Calculated properties

dried a-SiO<sub>2</sub> with strained, exposed Si atoms and 1.4 free OH groups per nm², C atom (in C4H8O; bonded to H, O and C, and to O of the surface) of reacted butanal (inserted into a surface Si-O bond), adsorption density 0.69 nm⁻² by HSE06 ΔSCF on r2SCAN+rVV10 geometries (remark: not checked against measurements; one small patch, and a learned potential made the glass; the surface is metastable, as it has a lower form; other products may be lower) -> core-level C 1s binding-energy shift (relative to C bonded to H, O and C in gaseous butanal) 0.24 eV